First-principles data

Crystal	Symmetry	System	Theory	Remark	Result
cubic CaAl2	Fd-3m, #227	vacant calcium site	r²SCAN	-	ΔV_rel, 192-site supercell -6.5 Å^3; vacancy-to-nearest-Ca distance 3.28 angstrom
c-indium sesquioxide	-	pair made of chlorine substituting for oxygen and a vacant oxygen site, at the global minimum of its migration energy profile	r²SCAN	a rival form or path lies close; not checked against measurements	trace of the relaxation volume tensor for q = +3, E_F at the VBM 15.9 Å^3; ΔV_rel (q = +3, E_F = E_C) 32.1 Å^3
titanium mononitride	-	pair made of tin substituting for titanium and a vacant titanium site, at the global minimum of its migration energy profile	r²SCAN	a rival form or path lies close; not checked against measurements	defect relaxation volume 3.3 Å^3
Au	Fm-3m	Mg on Au's site	r²SCAN	the same calculation in PBEsol missed its lab check	defect relaxation volume -0.9 Å^3; rate of change of formation energy with (111) in-plane biaxial tensile strain 5 meV/%; slope of defect formation energy vs. axial tensile strain, uniaxial stress in the [100] direction 1 meV/%
zinc-blende AlAs	F-43m	Al on As's site, in its lowest form at each charge	DD-r2SCAN	not checked against measurements	trace of the relaxation volume tensor for q = +1, E_F at the VBM 10.9 Å^3; ΔV_rel (q = +1, E_F = E_C) 8.0 Å^3; slope of defect formation energy vs. (001) biaxial tensile strain, charge state +1, Fermi level at VBM -56 meV/%; dE^f/dε under [110] uniaxial tension, charge state +1, E_F = E_V -27 meV/%
monoclinic zirconium oxide	P21/c, #14	interstitial nitrogen atom, minimum-energy configuration at every charge state	DD-r2SCAN	not checked against measurements	trace of the relaxation volume tensor for q = +2, E_F at the VBM 3.5 Å^3; ΔV_rel (q = +2, E_F = E_C) 4.1 Å^3
fcc Ir	Fm-3m	Ru on Ir's site	RPBE	the same calculation in PBEsol missed its lab check	defect relaxation volume -0.8 Å^3; rate of change of formation energy with (111) in-plane biaxial tensile strain 23 meV/%; slope of defect formation energy vs. axial tensile strain, uniaxial stress in the [100] direction 7 meV/%
gallium(III) nitride	-	pair made of aluminum substituting for gallium and an interstitial fluorine atom, minimum-energy configuration at every charge state	HSE06	not checked against measurements	trace of the relaxation volume tensor for q = +1, E_F at the VBM 9.3 Å^3; ΔV_rel (q = +1, E_F = E_C) 15.4 Å^3; slope of defect formation energy vs. (001) biaxial tensile strain, charge state +1, Fermi level at VBM -71 meV/%; rate of change of the formation energy with uniaxial-stress tensile strain along [100], q = +1, Fermi energy at the valence band edge, lowest value over orientations -29 meV/%; maximum strain derivative of the defect formation energy over orientations, uniaxial tension along [100], charge state +1, Fermi level at the VBM -14 meV/%
silicon	-	pair made of substitutional gallium and an interstitial sodium atom, minimum-energy configuration at every charge state	DD-r2SCAN	-	defect relaxation volume for q = 0 16.8 Å^3; formation energy sensitivity to equibiaxial tensile strain in the (001) plane for the defect with charge 0, ∂E_form/∂ε -131 meV/%; minimum ∂E_form/∂ε over orientations, uniaxial tension along [110] with lateral relaxation, charge state 0 -63 meV/%; rate of change of the formation energy with uniaxial-stress tensile strain along [110], q = 0, highest value over orientations -60 meV/%
monoclinic IGZO	P2/m, #10	pair made of hafnium substituting for indium and a vacant indium site, ordered cation distribution, stable (not metastable) configuration for each charge state	DD-r2SCAN	not checked against measurements	trace of the relaxation volume tensor for q = -2, E_F at the VBM -0.1 Å^3; ΔV_rel (q = -2, E_F = E_C) -7.4 Å^3; slope of defect formation energy vs. (001) biaxial tensile strain, charge state -2, Fermi level at VBM 4 meV/%; dE^f/dε under [100] uniaxial tension, charge state -2, E_F = E_V 11 meV/%
cubic yttrium(III) oxide	-	interstitial fluorine atom, at the global minimum of its migration energy profile	GGA-PBEsol	a rival form or path lies close; not checked against measurements	trace of the relaxation volume tensor for q = -1, E_F at the VBM 5.7 Å^3; ΔV_rel (q = -1, E_F = E_C) 1.6 Å^3
zinc blende SiGe	-	ruthenium substituting for silicon, alloy with ordered site occupancies, energetically preferred defect structure taken separately for each charge	r²SCAN	the same atoms are lower as another defect; not checked against measurements	trace of the relaxation volume tensor for q = -1, E_F at the VBM -0.1 Å^3; ΔV_rel (q = -1, E_F = E_C) 2.7 Å^3; min. slope of formation energy vs. (001) biaxial tensile strain across orientational variants of the defect, q = -1, E_F = VBM -35 meV/%; (dE_f/dε_∥)_max over orientations, (001) biaxial strain, tension positive, q = -1, E_F = E_VBM 19 meV/%; rate of change of the formation energy with uniaxial-stress tensile strain along [110], q = -1, Fermi energy at the valence band edge, lowest value over orientations -54 meV/%; maximum strain derivative of the defect formation energy over orientations, uniaxial tension along [110], charge state -1, Fermi level at the VBM 21 meV/%
rutile stannic oxide	-	pair made of tungsten substituting for tin and a vacant tin site, at the global minimum of its migration energy profile	r²SCAN	not checked against measurements	trace of the relaxation volume tensor for q = -2, E_F at the VBM 3.3 Å^3; ΔV_rel (q = -2, E_F = E_C) -13.8 Å^3
sinoite (disilicon dinitride oxide)	-	fluorine substituting for oxygen, minimum-energy configuration at every charge state	r²SCAN	not checked against measurements	trace of the relaxation volume tensor for q = +1, E_F at the VBM -1.3 Å^3; ΔV_rel (q = +1, E_F = E_C) 9.3 Å^3; slope of defect formation energy vs. (001) biaxial tensile strain, charge state +1, Fermi level at VBM 38 meV/%; dE^f/dε under [100] uniaxial tension, charge state +1, E_F = E_V 51 meV/%
4H-silicon carbide	-	pair made of fluorine substituting for carbon and phosphorus substituting for carbon, minimum-energy configuration at every charge state	DD-r2SCAN	not checked against measurements	trace of the relaxation volume tensor for q = +1, E_F at the VBM 16.7 Å^3; ΔV_rel (q = +1, E_F = E_C) 17.2 Å^3; slope of defect formation energy vs. (001) biaxial tensile strain, charge state +1, Fermi level at VBM -256 meV/%; rate of change of the formation energy with uniaxial-stress tensile strain along [100], q = +1, Fermi energy at the valence band edge, lowest value over orientations -183 meV/%; maximum strain derivative of the defect formation energy over orientations, uniaxial tension along [100], charge state +1, Fermi level at the VBM 21 meV/%
beta-gallia	C2/m, #12	bismuth substituting for gallium, minimum-energy configuration at every charge state	HSE06	not checked against measurements	trace of the relaxation volume tensor for q = +2, E_F at the VBM 10.6 Å^3; ΔV_rel (q = +2, E_F = E_C) 25.4 Å^3; slope of defect formation energy vs. (001) biaxial tensile strain, charge state +2, Fermi level at VBM -163 meV/%; dE^f/dε under [100] uniaxial tension, charge state +2, E_F = E_V -17 meV/%
cubic carbon	Fd-3m, #227	pair made of substitutional boron and substitutional nitrogen, minimum-energy configuration at every charge state	DD-r2SCAN	-	defect relaxation volume for q = 0 1.1 Å^3; formation energy sensitivity to equibiaxial tensile strain in the (001) plane for the defect with charge 0, ∂E_form/∂ε -57 meV/%; minimum ∂E_form/∂ε over orientations, uniaxial tension along [110] with lateral relaxation, charge state 0 -30 meV/%; rate of change of the formation energy with uniaxial-stress tensile strain along [110], q = 0, highest value over orientations -26 meV/%
cubic cobalt disilicide	Fm-3m, #225	interstitial argon atom	r²SCAN	a host atom left its site as it relaxed; may depend on the cell's size	ΔV_rel, 192-site supercell 27.0 Å^3; shortest defect–Co distance 2.02 angstrom; net atomic charge of the Ar defect atom from Bader analysis -0.31 e
magnesia	-	hafnium substituting for magnesium, minimum-energy configuration at every charge state	HSE06	not checked against measurements	defect relaxation volume for q = 0 9.7 Å^3
cubic elemental silver	Fm-3m, #225	H trapped at a vacancy, H at a site neighboring 5 Ag	r²SCAN	rough, from a coarse k-mesh	defect relaxation volume -4.8 Å^3
MnP-type nickel monosilicide	-	nickel-on-silicon antisite	GGA-PBEsol	not checked against measurements	defect relaxation volume -1.3 Å^3; rate of change of formation energy with (001) in-plane biaxial tensile strain 80 meV/%; slope of defect formation energy vs. axial tensile strain, uniaxial stress in the [100] direction -2 meV/%
aluminum nitride	-	palladium substituting for aluminum, minimum-energy configuration at every charge state	DD-r2SCAN	not checked against measurements	defect relaxation volume for q = 0 7.0 Å^3; formation energy sensitivity to equibiaxial tensile strain in the (001) plane for the defect with charge 0, ∂E_form/∂ε -132 meV/%; slope of defect formation energy vs. axial tensile strain, uniaxial stress in the [100] direction, q = 0 -47 meV/%
A-type lanthanum(III) oxide	-	yttrium substituting for lanthanum, minimum-energy configuration at every charge state	DD-r2SCAN	not checked against measurements	defect relaxation volume for q = 0 -7.2 Å^3; formation energy sensitivity to equibiaxial tensile strain in the (001) plane for the defect with charge 0, ∂E_form/∂ε 77 meV/%; slope of defect formation energy vs. axial tensile strain, uniaxial stress in the [100] direction, q = 0 15 meV/%
Ru2Al3	I4/mmm	off-center N on Ru's site	r²SCAN	-	ΔV_rel, 245-site supercell 1.6 Å^3; shortest defect–Al distance 1.83 angstrom; off-centre displacement of the N defect atom from its site 1.29 angstrom; net atomic charge of the N defect atom from Bader analysis -2.65 e